Al7MgLa2 in P-4m2, no. 115 by DFT-r2SCAN -> atomic volume 21.8 Å³/atom